DFT results

* SbCl2 → SbCl + Cl (gas phase): CCSD(T)//ωB97X-D3(BJ) (remark: not checked against measurements) bond dissociation energy at 0 K 3.14 eV
* amorphous SiO2 with 4.1 OH per nm², reaction O-H* + Ru(EtCp)2 → O-Ru(EtCp)* + EtCpH (Ru(EtCp)2 = bis(ethylcyclopentadienyl)ruthenium) at a full inhibitor layer of pivalic acid (bound by tBuCOOH + OH* → C5H9O2* + H2O; 2.8 per nm²), 1.45 nm² cell, gas at 10 Pa: transition-state theory on ωB97M-V//r2SCAN+rVV10 (remark: not checked against measurements; one patch of a glass that a learned potential made; the slab has a lower form; with estimated vibrations) log10(r_net / s⁻¹) per site at 150 °C, competing reactions neglected -36.7, log10(r_net / s⁻¹) per site at 250 °C, competing reactions neglected -30.3, log10(r_net / s⁻¹) per site at 350 °C, competing reactions neglected -26.0